Formula  Space group  System  Functional  Cell volume per atom [A^3/atom]
lanthanum yttrium chromium oxide LaYCrO<sub>6</sub>  P-1  -  DFT-r2SCAN  13.4
cobalt gold oxide Co<sub>9</sub>Au<sub>6</sub>O<sub>20</sub>  R-3m  -  r2SCAN+U  12.1
YInN2  P-3m1  -  DFT-r2SCAN  13.9
MgSbTe  P4/mmm  -  r2SCAN+rVV10  30.7
protactinium molybdenum oxide PaMo<sub>3</sub>O<sub>10</sub>  P6mm  -  r2SCAN+U  13.3
SrIn2RuO6  P21  -  DFT-r2SCAN  12.4
zirconium tin oxide Zr<sub>2</sub>SnO<sub>6</sub>  P4<sub>2</sub>/mnm  -  r2SCAN+rVV10  12.6
Li2HgSiTe4  I-42m  -  r2SCAN+rVV10  29.9
molybdenum boride Mo<sub>4</sub>B  P4/mmm  -  DFT-r2SCAN  14.2
scandium tantalum carbide Sc<sub>2</sub>TaC<sub>2</sub>  P-3m1  -  DFT-r2SCAN  14.4
Fe-Zn compound Fe<sub>6</sub>Zn  P4/nmm  -  DFT-r2SCAN  12.0
MgCoGeH  P4/nmm  no spin  DFT-r2SCAN  12.5
barium strontium gallium selenide BaSrGa<sub>2</sub>Se<sub>5</sub>  P6<sub>3</sub>/m  -  DFT-r2SCAN  30.1
Ga<sub>2</sub>ZnSiS<sub>6</sub>  C2  nonmagnetic calculation  r2SCAN+rVV10  21.1
niobium rhodium arsenide Nb<sub>3</sub>Rh<sub>2</sub>As<sub>2</sub>  C2/m  -  r2SCAN+rVV10  15.9
CaMgO<sub>2</sub> (calcium magnesium dioxide)  R-3m  -  r2SCAN+rVV10  11.4
indium niobium oxide In<sub>2</sub>NbO<sub>3</sub>  P2<sub>1</sub>  -  DFT-r2SCAN  16.9
bismuth gallium oxide BiGa<sub>2</sub>O<sub>5</sub>  P2<sub>1</sub>/c  -  r2SCAN+rVV10  12.0
barium chromium molybdenum telluride BaCrMoTe<sub>4</sub>  P1  -  DFT-r2SCAN  31.8
potassium mercury zinc hydride K<sub>2</sub>HgZnH<sub>4</sub>  I-42m  -  DFT-r2SCAN  19.9
Ag3HSe2O8  P-1  -  DFT-r2SCAN  13.4
Mn<sub>2</sub>ZnSiS<sub>5</sub>  Cmm2  -  r2SCAN+rVV10  20.7
Ba4CoS5  Pnma  -  DFT-r2SCAN  29.2
Sc<sub>5</sub>C<sub>3</sub>As  Pnnm  nonmagnetic calculation  DFT-r2SCAN  15.4